{"compound": "α-cristobalite SiO2(101) with 4.9 single silanols per nm²", "system": "reaction O-H* + GeCl4 + pyridine → O-GeCl3* + pyridine·HCl (first ligand exchange), 1.63 nm² cell", "method": "RPBE//r2SCAN+rVV10", "remark": "r2SCAN+rVV10 missed its lab check on barriers", "activation energy from the adsorbed state [eV]": 0.67, "barrier height measured from the separated reactants [eV]": 0.80, "backward barrier from an intermediate [eV]": 0.72, "overall energy barrier including desorption (largest rise from any state to a subsequent one) [eV]": 0.80}